{"compound": "AgAuIn2", "space_group": "Fm-3m", "method": "HSE", "mean density of states in a window of roughly ±0.2 eV centred on E_F [states/eV per atom]": 0.348}
{"compound": "Al4MoNbTi2", "space_group": "Pmmm", "method": "r²SCAN", "mean density of states in a window of roughly ±0.2 eV centred on E_F [states/eV per atom]": 0.503}